Formula  Symmetry  Method  Result  experiment
K2OSeCl4  P4mm  DFT-r2SCAN  high-frequency dielectric constant ε_∞ 2.88; lowest zone-centre optical mode frequency 57 cm⁻¹; max. Gamma-point phonon frequency (incl. LO/TO splitting) 956 cm⁻¹  -
Na2BeF4  R-3  DFT-r2SCAN  high-frequency dielectric constant ε_∞ 1.73  -
Rb2AuP  Cmcm  DFT-r2SCAN  high-frequency dielectric constant ε_∞ 5.94  -
K2NiF4-type Rb2ZnF4  I4/mmm  DFT-r2SCAN  high-frequency dielectric constant ε_∞ 2.22  -
BaHgO2  Pnnm  DFT-r2SCAN  high-frequency dielectric constant ε_∞ 3.97  -
rock salt thallium bromide  Fm-3m  DFT-r2SCAN  high-frequency dielectric constant ε_∞ 4.72  TlBr (Pm-3m): electronic permittivity 5.4 (table mostly at 300 K)
AgGa2O4H  R-3m  DFT-r2SCAN  high-frequency dielectric constant ε_∞ 4.61  -
LiClO4 (lithium perchlorate)  Pna2_1  DFT-r2SCAN  high-frequency dielectric constant ε_∞ 2.28; lowest optical phonon frequency 68 cm⁻¹; max. Gamma-point phonon frequency (incl. LO/TO splitting) 1219 cm⁻¹; polar coupling factor 1/ε(∞) − 1/ε(0) 0.280  -